Calculated properties

Within PBEsol, a vacancy of N next to interstitial H in h-BN [P63/mmc] (at the measured lattice, charge 0, Cs symmetry) is found to have a bond length H-B (at the defect) of 1.200 Å.